Computed values

Compound, Symmetry, Functional, States at the Fermi level [per eV per atom]
intermetallic Ca6Ni2Cu, #71, r2SCAN, 0.65